Calculated properties

Compound & Case & Theory & Al Bader charge q (ground state) [e] & Change in Al Bader charge relative to the perfect crystal [e] \\
\hline
sapphire (Al$_{2}$O$_{3}$) & bismuth dopant on an aluminum site, charge -2, atom: Al with 6 O at 1.89 to 2.18 Å, 2.8 Å from the defect & r2SCAN meta-GGA & 2.45 & -0.06 \\